Calculations on a surface W atom (bonded to H and 10 W, and to As of the adsorbate; level with the adsorbate-free surface's top heavy atom; one of 3 alike) beside reacted AsH3 (split into As (on W) and 3 × H (on W)) on W(110) (clean surface) (adsorbed at a surface density of 0.88 × 10¹⁴ per cm²) with r²SCAN on r²SCAN+rVV10 geometries (remark: other products may be lower) yield a Bader atomic charge q(W) in the electronic ground state of 0.26 e, a QTAIM charge of W in the presence of the core hole, including the hole's charge of -0.35 e and a range of initial-state W 4f7/2 core-level shifts among like atoms (max − min) of 0.14 eV.